Computed values

Q: What does r2SCAN give for LaCu5Al7 (Imm2, #44)?
A: The density of states at the Fermi level is 0.25 per eV per atom.